DFT results

Within r²SCAN+rVV10, one CO2 molecule in amorphous SiO2 of low density (at one cell's bottleneck, in a ring of 9 Si and 9 O atoms, centred 2.81 Å from the nearest atom of the undisturbed glass, closest contact O to O 2.72 Å) (remark: the glass is a bond-switching model) is found to have a length of the activated jump of 2.4 angstrom, a largest shift in position of a glass atom from before to after the hop of 0.1 angstrom, a saddle-point energy of that single hop relative to its higher-energy endpoint (lower-precision settings) of 0.08 eV and a barrier height of that single hop above the lower of its two minima, at coarser numerical settings of 0.10 eV.